DFT results

Ru2CoNiSi8 (space group Cm), -1% uniaxial strain along [001] by PBEsol => average DOS within approximately ±0.4 eV of the Fermi level 0.297 states/eV per atom, strain energy per atom 0.763 meV atom⁻¹, uniaxial tensile stress (negative in compression) -1.843 GPa
GaAlAsSb (space group Pmm2), -0.75% uniaxial strain along [100] by PET-OMat-S+D3(BJ) (machine-learned potential) => strain energy per atom 0.432 meV atom⁻¹, uniaxial tensile stress (negative in compression) -0.705 GPa